DFT results

DFT-LDA run on Ca4BiSe2I [I4/mmm] finished: elastic Debye temperature = 266.3 K